{"compound": "PtCsFrH2", "space_group": "Cmcm", "method": "r2SCANh", "remark": "doubtful: it includes the strain energy of another functional's geometry", "enthalpy of mixing ΔH_mix from the I4/mmm end members Fr2PtH2 and Cs2PtH2 [meV atom⁻¹]": 0.493}